Simulation summary

Crystal  Symmetry  Case  Method  Remark  Result
cyclo[CH(SiCl2)CHCHCHCH] adsorbed on Ni/Si-terminated NiSi(010) (axes b < a < c)  -  -  rev-vdW-DF2  -  d(Si_ads–Ni_surf), shortest 2.22 angstrom; d(C_ads–Si_surf), shortest 1.94 angstrom; d(C_ads–Ni_surf), shortest 2.21 angstrom; maximum Cl-Si bond length within the adsorbate 2.14 angstrom; Si–C bond length in the adsorbate 1.90 angstrom; longest carbon-carbon bond length in the adsorbate 1.56 angstrom
epsilon-Ti2N  P4_2/mnm  r2SCAN structure  HSE06  -  ρ₀λ product along a (constant mean free path approximation) 21.0 ×10⁻¹⁶ Ω m²; ρ₀λ product along c (constant mean free path approximation) 7.29 ×10⁻¹⁶ Ω m²; ratio λ/⟨σ⟩ of mean free path to direction-averaged conductivity (constant λ) 12.9 ×10⁻¹⁶ Ω m²
germanium vacancy (V_Ge) near the interface of SiO2 with (001)-oriented Si0.75Ge0.25 biaxially strained to match silicon  -  0.5 Å into the Si0.75Ge0.25 from interface 1, at a site bonded to 1 Ge + 3 Si  TASK  one site in one model; includes a wider rearrangement of the stack; a lower state of another sort isn't counted; the same calculation in HSE06 missed its lab check  effective correlation energy U for defect charge q = -1 -0.13 eV
amorphous In-Ga-Zn oxide (In:Ga:Zn = 2:1:3)  -  O atom (bonded to 4 In; 3.80 Å from the defect) at an O vacancy (charge +2; the missing O was bonded to 2 In and 1 Zn; nearest metals Zn at 2.1 Å, In at 2.2 Å, In at 2.3 Å, In at 3.3 Å and Zn at 3.5 Å)  r2SCAN  not checked against measurements; a learned potential made the glass; without the cell's charged background, about 0.2 eV higher per unit of positive charge; with the core hole its sign may differ  initial-state O 1s core-level shift (CLS) from the mean O binding energy in the defect-free film 0.04 eV; initial-state chemical shift of the O 1s XPS binding energy from the same atom's defect-free value -0.02 eV
orthorhombic CuSe2  -  r2SCAN structure, axes c < a < b  HSE06 + Boltzmann transport with a constant mean free path  the same calculation in r2SCAN missed its lab check  ordinary RH (B ∥ a, B → 0, 295 K) 1.28 ×10⁻¹⁰ m³/C; ordinary RH at 295 K (H ∥ b, low-field limit, negative if electron-like) 1.78 ×10⁻¹⁰ m³/C; low-field ordinary RH (295 K, H ∥ c) 3.44 ×10⁻¹⁰ m³/C; orientation-averaged normal Hall coefficient at 295 K (low field, negative for n-type conduction) 2.17 ×10⁻¹⁰ m³/C
a-InGaZnO4 at a low density of 4.75 g/cm³  -  H on metal at an O vacancy holding one H (charge +1)  r2SCAN  such values missed their lab check, which had only other elements; a learned potential made the glass; some sites include a lasting rearrangement of the glass  absolute ²H quadrupole coupling constant C_Q, averaged over 23 sites 0.058 MHz; min. absolute ²H QCC (C_Q, 23 sites) 0.028 MHz; max abs(C_Q) for ²H over 23 sites 0.082 MHz; variability (1 SD) in the magnitude of the ²H QCC (C_Q) across 23 sites 0.015 MHz; size of the quadrupole coupling C_Q of ²H (mean over the 7 sites where it's bonded to 1 In and 1 Ga) 0.065 MHz; size of the quadrupole coupling C_Q of ²H (mean over the 3 sites where it's bonded to 1 In and 1 Zn) 0.056 MHz
RhSi growth on the Si-terminated (011) surface of MnP-type RhSi (lattice parameters b < a < c) by thermal ALD with [RhCl(PF3)2]2 first and Si3H8 second  -  doses: 10 Pa for 2 s then 100 Pa for 10 s, with 5 s purges  a mean-field microkinetic model on optB88-vdW//rev-vdW-DF2 (worse than guessing on published processes)  this model missed its lab check; growth from the precursor alone may be false; some by-products' volatility is assumed; saturation is unsure, as dense layers rebuild the surface; no growth of RhSi; that may be false, as this functional puts deposition too far uphill  net Rh gain per ALD cycle at a substrate temperature of 100 °C 0.00 atoms/nm²; net Si gain per ALD cycle at a substrate temperature of 100 °C 0.00 atoms/nm²
the reaction cyclo[CH2CHCHCHCHCH]* → C6H6* + H* on Ir(211)  -  -  r2SCAN+rVV10//rev-vdW-DF2  the same calculation in rev-vdW-DF2 missed its lab check  Ea from the adsorbed reactant 0.69 eV
the gas-phase dissociative ionization e⁻ + HfCp2(OH)2 → HfCp(OH)2⁺ + Cp + 2 e⁻  -  -  B2GP-PLYP-D3(BJ)//ωB97X-D3(BJ)  not checked against measurements  0 K thermochemical threshold energy 9.67 eV
Ru  P6_3/mmc  P solute atom at an Ru lattice site, coherent TB on (10-11),  r2SCAN  not checked against measurements  segregation energy at the smaller site in the fault plane (negative = bound) -1.114 eV
gaseous BF3(PMe3)  -  name: trifluoro(trimethylphosphine)boron  binary-encounter-Bethe (BEB) theory on Hartree-Fock orbitals with an ωB97M-V threshold  not checked against measurements  total cross section for ionization by electron impact at 12 eV 0.198 Å²; total cross section for ionization by electron impact at 15 eV 0.645 Å²; total cross section for ionization by electron impact at 20 eV 2.96 Å²; total cross section for ionization by electron impact at 30 eV 7.91 Å²; total cross section for ionization by electron impact at 50 eV 12.8 Å²; total cross section for ionization by electron impact at 70 eV 14.5 Å²
an isolated pair of neutral Br and Sb atoms  -  lowest electronic state found, head-on collision, by centre-of-mass energy  scalar-relativistic r2SCAN  not checked against measurements  closest-approach distance at 1000 eV 0.677 angstrom; closest-approach distance at 3000 eV 0.4763 angstrom
elementary step *Al(N(CH3)2)F → *Al(N(CH3)2) + *F on the Al termination of Al3Ti(110)  -  -  optB88-vdW//rev-vdW-DF2  this method puts whole depositions too far uphill  reaction energy at infinite separation of the adsorbed species 0.95 eV
cleavage of the Si–N bond of the silicon nitride cluster model SiF3-NHSiH3 by NH3 in aqueous solution  -  3 further explicit waters, etchant at 1 mol/L, associative path  DLPNO-CCSD(T)/CBS//B3LYP-D4 plus ωB97M-V/SMD solvation  this method missed its lab check  free energy of the pre-reaction complex with respect to the isolated reactants at 25 °C 51.2 kJ/mol; Gibbs free energy of the first intermediate (adduct) relative to the separated reactants at 25 °C -24.9 kJ/mol; G(TS2) − G(separated reactants) for H transfer at 25 °C 11.8 kJ/mol; ΔG(IM2) relative to isolated reactants (adduct, T = 25 °C) -8.7 kJ/mol; Gibbs free energy of TS3 (Si-N bond formation) relative to the separated reactants at 25 °C 24.1 kJ/mol; Gibbs free energy change for forming the third intermediate (adduct) from the isolated reactants at 25 °C -28.9 kJ/mol
Ce-doped polar orthorhombic ZrO2 (Pca2₁) with Ce on 6.25% of cation sites  -  stress-free, one quasi-random Zr30Ce2O64 cell, single domain, axis 1 the long one and 3 along the polarization as counted from fluorite  r2SCAN  not checked against measurements  piezoelectric modulus d33 -2.2 pm/V; piezoelectric modulus d31 -3.7 pm/V; piezoelectric modulus d32 -3.0 pm/V; piezoelectric modulus d15 -3.4 pm/V; piezoelectric modulus d24 8.8 pm/V; thin-film piezoelectric coefficient d33,f along c, substrate-clamped -4.22 pm/V
reaction Mo(CH2CHCH2)Cp(CO)2* → Mo(cyclo[CCHCHCHCH])(CH2CHCH2)(CO)2* + H* on Mo(110) precovered with 4.6 H per nm²  -  1.75 nm² cell  harmonic transition-state theory on r2SCAN+rVV10//rev-vdW-DF2  the same calculation in rev-vdW-DF2 missed its lab check on clean surfaces' barriers; a bond is so stretched that an adsorbate may be little more than its pieces; an adsorbed state may be short-lived; the barrier may be far too high, as the path may not begin at the reactant's lowest pose; may be too fast, as any rise to the separated fragments isn't counted  log10 of the forward rate constant in s⁻¹ at 200 °C 1.8; log10 of the forward rate constant in s⁻¹ at 300 °C 3.7; log10 of the forward rate constant in s⁻¹ at 400 °C 5.0
gas-phase reaction Ga(dmap) → Ga + dmap  -  dmap: 1-dimethylamino-2-propoxo  a collision-limit estimate on CCSD(T)//PBE0-D3(BJ)  not checked against measurements  common logarithm of an upper bound on the high-pressure-limit rate constant in s⁻¹ at 200 °C -31.9; common logarithm of an upper bound on the high-pressure-limit rate constant in s⁻¹ at 300 °C -23.4; common logarithm of an upper bound on the high-pressure-limit rate constant in s⁻¹ at 400 °C -17.3
adsorbed O2 on the Ru/Si-terminated (110) surface of CsCl-type RuSi  -  -  detailed balance with unit sticking on r2SCAN+rVV10//rev-vdW-DF2  the same calculation in rev-vdW-DF2 missed its lab check on binding energies  lg(k_des/s⁻¹) at T = 200 °C 0.6; lg(k_des/s⁻¹) at T = 300 °C 3.3; lg(k_des/s⁻¹) at T = 400 °C 5.3
sphalerite-structure ZnO:(Li,Sc) with 25 at.% Li and 25 at.% Sc relative to all cations  -  stress-free, one quasi-random Zn24Li12Sc12O48 cell  r2SCAN+rVV10  -  mean Bader net atomic charge on zinc 1.25 e; mean Bader net atomic charge on scandium 2.00 e; mean Bader net atomic charge on lithium 0.89 e; mean Bader net atomic charge on oxygen -1.35 e
ethylenediamine-mediated hydrolysis of the Ge–Si linkage in the SiGe model compound GeH2(SiH3)-SiH3 under aqueous conditions  -  3 further explicit waters, etchant at 1 mol/L, direct path with no adduct  PBE0-D3(BJ)/SMD//B3LYP-D4  this method missed its lab check; rough, as its top isn't a saddle; ωB97M-V's barriers for Ge and SiGe are far above those from measured etch rates  Gibbs energy of activation at 25 °C taken as the largest increase from the reactants or any preceding minimum 141.5 kJ/mol; log₁₀(k_TST/s⁻¹) per bond (25 °C, [etchant] = 1 M) -12.0
InP(100)-(2×2), ending in P dimers with one H each  -  etch step *In + *PH + HCl(g) + H2O(g) → *In-Cl + *PH-H + H2O(g) (HCl splitting its H-Cl bond over In and PH, with H2O as the proton's relay), 1.39 nm² cell  rev-vdW-DF2//r2SCAN+rVV10  not checked against measurements; a lower path may exist  energy barrier from the adsorbed state 0.67 eV; ETS relative to the separated reactants -0.15 eV; Ea,rev (from the adsorbed products) 0.99 eV
polar orthorhombic (Pca21) Hf0.5Zr0.5O2 with Mg on 3.12% of the cation sites and compensating vacancies on 1.56% of the O sites  -  (111) film at -1% biaxial strain, one quasi-random Zr16Hf15MgO63 cell, lowest unconstrained path found for polarization reversal in 32 formula units  r2SCAN+rVV10  -  volume per cation site at the transition state 33.70 Å³; calculated E_gap (at the transition state) 4.44 eV
β-Si3N4  -  Hf on the Si site complexed with Mg on the Si site, charge 0, C1 symmetry, local vibrational mode: the 3rd highest of 4, mostly of atoms other than the defect's Mg, in a phonon gap  RPBE at r2SCAN's lattice  its lab check passed, but had no case like this  harmonic vibrational wavenumber 781 1/cm
Cl dopant at the fcc-Cu Σ27[1-10](115) STGB  -  substituting for Cu 2.0 Å from the boundary plane, one solute atom per 1.00 nm²  r2SCAN  this method missed its lab check  E_seg relative to a substitutional site in bulk Cu (negative if bound) -0.49 eV